At the PET-MAD-S 1.6 (machine-learned potential) level, Cd4Sb2S (I4/mmm) shows a lowest optical phonon at the zone centre (negative if imaginary) of -54.83 cm⁻¹. At the DFT (LDA) level, cubic VZrPbSrO6 (F-43m) (on the lattice of SrCaZrVO6) shows a density of states within about 0.2 eV of the Fermi level of 0.366 states/eV per atom, a spin polarisation near the Fermi level of 44.96 % and a largest spin moment on one atom of 0.592 μB. At the DFT (PBEsol) level, monoclinic Cd6SSeTe4 (Cm) shows a mean electron effective mass of 0.10 electron masses. At the HSE03 level, rhombohedral GaRuF6 (R-3) shows a calculated band gap of 2.5 eV. At the PET-OMat-S (machine-learned potential) level, Cr2NiPt5 (I4/mmm) shows a shear modulus (Hill average) of 101.0 GPa, a Young's modulus (Hill average) of 257.6 GPa, an elastic constant C11 of 351.3 GPa, an elastic constant C12 of 82.32 GPa, an elastic constant C13 of 142.3 GPa and an elastic constant C33 of 283.6 GPa. According to DFT (r2SCAN), tetragonal WNbNaO6 (P-421m) (-0.5% biaxial strain in the (001) plane) (remark: doubtful) has a mean electron effective mass of 0.91 electron masses. According to DFT (r2SCAN), tetragonal SnRaLiNaSe4 (I-4) (-2.4% biaxial strain in the (001) plane) has a volume of 29 Å³ per atom. At the MACE-MPA-0 (machine-learned potential) level, Sr2NiAg (P63/mmc) shows a bulk modulus of 22 GPa.